Calculated properties

## PbCs₂F₂Cl₄ [I4/mmm]
SCAN results
remark: doubtful
harmonic average of the effective mass of holes over crystal directions: 1.604 m0